Simulation summary

Formula; Space group; Functional; CIE L*; a* coordinate in CIELAB color space; Color parameter b*; C*
IrRu5Zr6; Immm; r2SCAN; 75; 3; 1; 3